[HSE06 with spin-orbit coupling where it matters, averaged at 300 K] TlF (space group P4/nmm), carriers: holes: HSE06 mean hole effective mass mh* = 1.75 m_e
[HSE06 with spin-orbit coupling where it matters, averaged at 300 K, over all directions] ZnAl2SnN4 (space group P-42m, no. 111): HSE06 mean hole effective mass mh* = 1.07 m_e
[HSE06 with spin-orbit coupling where it matters, averaged at 300 K] wurtzite indium mononitride: HSE06 mean hole effective mass mh* = 1.49 m_e
[HSE06 with spin-orbit coupling where it matters, averaged at 300 K, over all directions] ZrNb2WO4(AsO4)4 (space group I4, no. 79): HSE06 mean hole effective mass mh* = 4.56 m_e
[HSE06 with spin-orbit coupling where it matters, averaged at 300 K] LiZnInAsP (space group P3m1, no. 156): HSE06 mean hole effective mass mh* = 0.47 m_e
[HSE06 with spin-orbit coupling where it matters, averaged at 300 K, over all directions] MoSiN4 (space group R3m, no. 160): HSE06 mean hole effective mass mh* = 0.68 m_e
[HSE06 with spin-orbit coupling where it matters, averaged at 300 K, over all directions] Hg2VO3 (space group C2/m, no. 12), carriers: holes: HSE06 mean hole effective mass mh* = 0.42 m_e
[HSE06 with spin-orbit coupling where it matters, averaged at 300 K] Be3WN4 (space group P-43m, no. 215), carriers: holes: HSE06 mean hole effective mass mh* = 0.92 m_e
[HSE06 with spin-orbit coupling where it matters, averaged at 300 K, over all directions] MoSiP4 (space group R3m, no. 160): HSE06 mean hole effective mass mh* = 0.55 m_e
[HSE06 with spin-orbit coupling where it matters, averaged at 300 K, over all directions] Cd3BeSe4 (space group P-43m, no. 215): HSE06 mean hole effective mass mh* = 1.18 m_e
[HSE06 with spin-orbit coupling where it matters, averaged at 300 K, over all directions] ZrNbWO6(AsO4) (space group P42), carriers: holes: HSE06 mean hole effective mass mh* = 0.60 m_e
[HSE06 with spin-orbit coupling where it matters, averaged at 300 K, over all directions] Hg3V2O6 (space group P21/c, no. 14): HSE06 mean hole effective mass mh* = 0.80 m_e